Simulation summary

vdW-DF-cx run on alpha-WC, rhenium incorporated on the tungsten sublattice (ReW), substituted fraction x = 1/18 finished: density of states within about 0.4 eV of the Fermi level = 0.139 states/eV per atom
TM run on Pt₉Y₂Sb [No. 123], lutetium incorporated on the yttrium sublattice (LuY), substituted fraction x = 1/4 finished: density of states within about 0.4 eV of the Fermi level = 0.508 states/eV per atom
MS0 run on In₃La₉N₂ [No. 164], neutral carbon interstitial (Cᵢ), 28 atoms/cell finished: density of states within about 0.4 eV of the Fermi level = 0.651 states/eV per atom
HSE06 run on CaLaPd5As2 [P4/mmm] finished: density of states within about 0.4 eV of the Fermi level = 0.214 states/eV per atom
PBEsol run on EuZn2Sn2 [P4/nmm], neutral Eu-on-Zn antisite (5-fold site), 30-atom cell finished: density of states within about 0.4 eV of the Fermi level = 1.079 states/eV per atom, spin polarisation near the Fermi level = 73.90 %, net spin moment of the cell = 48.52 μB, largest spin moment on one atom = 6.889 μB
r2SCAN+SOC run on Cu₅Pd₆V [No. 12] finished: density of states within about 0.4 eV of the Fermi level = 0.578 states/eV per atom
HSE06 run on AlCrTaC [No. 187], neutral native aluminum interstitial (Alᵢ), 32 atoms/cell finished: density of states within about 0.4 eV of the Fermi level = 0.287 states/eV per atom, spin polarisation near the Fermi level = 6.76 %, largest spin moment on one atom = 2.063 μB
r2SCAN run on AuLaAs [No. 194], silver incorporated on the gold sublattice (AgAu), substituted fraction x = 1/8 finished: density of states within about 0.4 eV of the Fermi level = 0.626 states/eV per atom
HSE06 run on MoNb₂Ta₂P₅ [No. 187], neutral native molybdenum interstitial (Moᵢ), 30 atoms/cell finished: density of states within about 0.4 eV of the Fermi level = 0.326 states/eV per atom
r2SCAN+D3(BJ)-ATM run on Hf7ZrN8 [P-1], neutral N vacancy (site 1 of 4), 32-atom cell finished: density of states within about 0.4 eV of the Fermi level = 0.302 states/eV per atom
r2SCAN run on Cr₅B₂P [No. 69], molybdenum incorporated on the chromium sublattice (MoCr) (9-fold site), substituted fraction x = 1/20 finished: density of states within about 0.4 eV of the Fermi level = 0.912 states/eV per atom
r2SCAN run on Pt₃Ir [No. 221] finished: density of states within about 0.4 eV of the Fermi level = 1.350 states/eV per atom
PBEsol run on Al₃CuY₃ [No. 2], neutral vacant copper site (VCu), 28 atoms/cell finished: density of states within about 0.4 eV of the Fermi level = 0.936 states/eV per atom
OFR2 run on Sn₃Ge₄C [No. 156], neutral vacant tin site (VSn) (site 1 of 3), 32 atoms/cell finished: density of states within about 0.4 eV of the Fermi level = 0.217 states/eV per atom
HSE06 run on Ir₃Ru₃W₂ [No. 187], tantalum incorporated on the tungsten sublattice (TaW) (site 1 of 2), substituted fraction x = 1/6 finished: density of states within about 0.4 eV of the Fermi level = 0.348 states/eV per atom
r2SCAN run on InTe [No. 225], iodine incorporated on the tellurium sublattice (ITe), substituted fraction x = 1/16 finished: density of states within about 0.4 eV of the Fermi level = 0.450 states/eV per atom